Computed values

[ωB97M-V//r²SCAN+rVV10 with a CCSD(T) cluster correction] methylated a-SiO2 slab modeling SiOCH, bearing 2.8 Si-CH3 groups and 1.4 OH groups per nm², reaction OH* + BuPO3H2 → O2P(OH)Bu* + H2O (BuPO3H2 = butylphosphonic acid), A = 1.45 nm² per cell (remark: not checked against measurements; one patch of a glass that a learned potential made; the slab may have a lower form): E(adsorbed products) − E(separated reactants) = -0.89 eV, reaction energy between isolated reactants and isolated products = -0.39 eV, product desorption energy = 0.50 eV
[rev-vdW-DF2//r²SCAN+rVV10] bare W(110), reaction [C4H10O3Si]H* + MoCl5 → [C4H10O3Si]MoCl4* + HCl at a full inhibitor layer of butyltrihydroxysilane (bound by Si(nBu)(OH)3 → SiC4H11O3* + ½ H2; 5.4 per nm²), less one molecule per cell,, 1.48 nm² cell (remark: not checked against measurements; the reference layer relaxed to a lower form; the separated products may be too high): reaction energy between isolated reactants and isolated products = -1.12 eV
[HSE06-D3(BJ)//r²SCAN+rVV10] β-Si3N4(0001) with surface densities of 6.0 NH2/nm² and 6.0 NH/nm², etch step (*N)2(*NH)SiF + COF2(g) → (*N)2SiF2 + *NH(COF) (COF2 breaking the Si-N back bond (to *NH)), surface area of 1.50 nm² per cell (remark: not checked against measurements; other bonds change too): ΔE_rxn (separated reactants → product, most favourable site found) = 0.80 eV
[optB88-vdW//rev-vdW-DF2] reaction C2H5(a) → C2H4(a) + H(a) on Al-terminated γ-TiAl(110) (remark: not checked against measurements): energy change of the surface reaction, each species adsorbed on its own = 0.35 eV
[optB88-vdW//r²SCAN+rVV10] bare Ru(0001), reaction RuO4 → RuO3* + O* at a full inhibitor layer of C6H6 (bound by C6H6 → C6H6*; 2.5 per nm²), 1.57 nm² cell (remark: not checked against measurements; includes a rearrangement of the surface; the inhibitors move aside, over an unknown barrier): E(adsorbed products) − E(separated reactants) = -4.46 eV
[r²SCAN+rVV10] otherwise clean Si(001)-2×1 with rebonded SB steps, reaction H* + H* → H2(g) (recombinative desorption) at the two atoms of the upper terrace's last dimer (Si-H and Ge-H), 4.73 nm² cell (remark: not checked against measurements; a structure isn't fully relaxed; the steps were kept buckled, though a level form with spins is lower in some methods): pre-desorption reaction energy (to adsorbed products) = 1.72 eV
[rev-vdW-DF2] conversion of adsorbed Mo(NH)Cl4 to adsorbed Mo(HCl)NCl3 on Mo/N-terminated β-Mo2N(001) (remark: this method puts whole depositions too far uphill): energy change of the surface reaction, each species adsorbed on its own = 1.60 eV
[optB88-vdW//rev-vdW-DF2] the reaction SiI* + H* → HI* + Si* on Si-terminated CoSi2(111) (remark: not checked against measurements): energy change of the surface reaction, each species adsorbed on its own = 1.23 eV
[r²SCAN+rVV10//rev-vdW-DF2] reaction H2O* + I* → HI* + OH* on the Ir(111) surface (remark: not checked against measurements): energy change of the surface reaction, each species adsorbed on its own = 2.19 eV
[r²SCAN+rVV10//rev-vdW-DF2] reaction Mo(PhEt)2* → Mo(cyclo[C(CHCH3)CHCHCHCHCH])(PhEt)* + H* on Mo(110) precovered with 9.1 O per nm², 1.75 nm² cell, PhEt: ethylbenzene (remark: this method puts whole depositions too far uphill; includes a transfer of charge that depends on the cell, and is probably overstated): energy change of the surface reaction, each species adsorbed on its own = -1.94 eV
[rev-vdW-DF2] reaction iPr-amd* → CH3CH(CH2)NC(CH3)NCH(CH3)CH3* + H* on Co(0001), iPr-amd: N,N'-diisopropylacetamidinate (remark: not checked against measurements): energy change of the surface reaction, each species adsorbed on its own = -0.18 eV
[r²SCAN+rVV10] amorphous Si36N22C28H54 (SiCN:H, [H] = 39 at.%), reaction Si-C + HF → Si-F + H-C of one molecule with one Si-C bond, lowest value found among bonds of this type (remark: this method missed its lab check on reaction energies; the glass is a bond-switching model): E(product) − E(empty glass) − E(free molecule) = -2.65 eV